Calculated properties

| Compound | Space group | Theory | Frequency of the strongest IR mode [cm^-1] | Integrated intensity of the strongest infrared absorption band [km/mol] | Infrared intensity sum [km/mol] | Maximum polar LO phonon wavenumber [cm^-1] |
|---|---|---|---|---|---|---|
| CuMgSe2O8 | P2_1/c | r2SCAN and HSE06 | 761 | 1136 | 5964 | 983 |
| Ba2GeTe2Se2 | P2_1/m | r2SCAN+rVV10 and r2SCAN | 239 | 212 | 1011 | 281 |
| magnesium zinc sulfide (MgZn2S3) | Imm2 | DFT (r2SCAN) | 293 | 412 | 1864 | 404 |
| calcium magnesium antimonide (CaMg5Sb4) | P-3m1 | r2SCAN+rVV10 and r2SCAN | 229 | 1453 | 3977 | 268 |
| silver manganese tin sulfide (Ag2MnSnS4) | Pmn2_1 | r2SCAN and PBEsol+U | 323 | 318 | 1815 | 360 |
| cubic FeF3 | Pm-3m | r2SCAN+U and HSE06 | 521 | 1385 | 1959 | 685 |
| α-B | - | DFT (r2SCAN) | 716 | 21.6 | 39.4 | 949 |
| hetaerolite (Mn2ZnO4) | - | r2SCAN+U and HSE06 | 505 | 2635 | 4568 | 727 |
| ReBr3 | R-3m | r2SCAN+rVV10 and r2SCAN | 242 | 52.3 | 166 | 279 |
| Ni2In-type Rb2S | P63/mmc | r2SCAN+rVV10 and r2SCAN | 176 | 291 | 530 | 236 |
| iron tantalum molybdenum oxide (FeTaMoO6) | P4_2nm | r2SCAN+U and HSE06 | 504 | 5010 | 16012 | 851 |
| zinc aluminum vanadium oxide (ZnAlVO4) | Imma | r2SCAN+U and HSE06 | 484 | 1017 | 5074 | 769 |
| Hf2N2Se | P6_3/mmc | DFT (r2SCAN) | 506 | 4500 | 7064 | 665 |
| Aurivillius-phase W2Bi2O9 | Pbcn | DFT (r2SCAN) | 713 | 3178 | 21133 | 1011 |
| thallium mercury tin selenide (Tl2HgSnSe4) | I-42m | r2SCAN+rVV10 and r2SCAN | 140 | 421 | 1495 | 248 |
| MoY2SiO8 | I-4 | DFT (r2SCAN) | 778 | 4554 | 11688 | 943 |
| InZnON | Pca2_1 | DFT (r2SCAN) | 413 | 803 | 2951 | 615 |
| gadolinium oxide (Gd2O3) | R-3c | r2SCAN and HSE06 | 262 | 2162 | 4506 | 595 |
| AgAsF6 | P-31c | DFT (r2SCAN) | 658 | 506 | 1564 | 729 |
| iron vanadium oxide (FeV2O6) | C2/c | r2SCAN+U and HSE06 | 666 | 4748 | 9915 | 1011 |
| HfBa2O2S2 | I4/mmm | DFT (r2SCAN) | 143 | 2571 | 5894 | 453 |
| Ba(SCN)Cl | P21/m | DFT (r2SCAN) | 2113 | 1328 | 1784 | 2147 |
| BiNiCrO5 | P-1 | r2SCAN+U and HSE06 | 750 | 1136 | 7743 | 906 |
| zinc tin phosphide (ZnSnP2) | P-4m2 | DFT (r2SCAN) | 313 | 527 | 1167 | 352 |
| chalcopyrite AlAgS2 | I-42d | DFT (r2SCAN) | 441 | 563 | 1470 | 492 |
| Mn4OF6 | P42/nmc | r2SCAN+U and HSE06 | 227 | 1086 | 3289 | 556 |
| KMnBi intermetallic | P4/nmm | r2SCAN+rVV10 and HSE06 | 151 | 151 | 250 | 184 |
| strontium tantalum oxide (Sr6Ta2O11) | P1 | DFT (r2SCAN) | 315 | 1631 | 15063 | 801 |
| lanthanum copper telluride (LaCu3Te3) | R-3 | r2SCAN+rVV10 and r2SCAN | 134 | 367 | 928 | 183 |
| cobalt rhodium oxide (Co5RhO8) | R-3m | r2SCAN+U and HSE06 | 562 | 3160 | 7050 | 709 |
| Sr6CaHfB6O18 | R-3 | DFT (r2SCAN) | 1162 | 7012 | 24871 | 1379 |
| thallium iron sulfide (TlFeS2) | C2/m | r2SCAN and HSE06 | 309 | 321 | 814 | 397 |